Simulation summary

We ran r2SCAN on Y₂Pt₂Au in Immm and found that its electron-phonon coupling constant λ is 0.267 and its electrons' mean free path at 300 K is 10.66 nm.

We ran HSE06 on Ba₄PI₄Br in C2/m (under biaxial strain of +0.8% in the (100) plane) and found that its calculated band gap is 2.42 eV.

We ran r2SCAN on Sr₃CaN₂F₂ in R3̄m and found that its calculated band gap is 1.80 eV.

When BaCu₃O₄ in Cmmm is calculated with N12, the net moment is 0.07 μB/atom.

When BaSrAuO₂I in C2/m is calculated with HSEsol (remark: doubtful: it includes the strain energy of another functional's geometry), the energy of mixing from Ba2AuO2I and Sr2AuO2I in the R-3m structure is 5.424 meV/atom.

When BeZn₂STe₂ in P6₃mc is calculated with PBEsol, the hole mass (harmonic mean over directions) is 0.277 m_e, the shear modulus (Hill average) is 29.84 GPa, the Young's modulus (Hill average) is 76.76 GPa, the elastic constant C11 is 99.84 GPa and the elastic constant C12 is 38.81 GPa.

When ordered YTe₀.₅S₀.₅ in P6₃/mmc is calculated with PBEsol, the phonon-limited resistivity at 300 K is 25.0 μΩ cm.

We ran HSE06 on MgSn₂S₃ in Immm and found that its calculated smallest direct gap is 1.070 eV.

We ran LDA on CrB₃ in R3̄m and found that its density of states within about 0.2 eV of the Fermi level is 0.188 states/eV per atom.

We ran LDA on Ba₂LuPO₆ in Fm3̄m (remark: doubtful: it includes the strain energy of another functional's geometry) and found that its energy of formation is -3.25 eV/atom.

We ran r2SCAN on SnPbCd₂SeTe₃ in Pm and found that its calculated smallest direct gap is 1.002 eV.

We ran MACE-MPA-0 (machine-learned potential) on YPd2Sn in Fm-3m (remark: without LO-TO splitting) and found that its top optical phonon is 164 cm-1.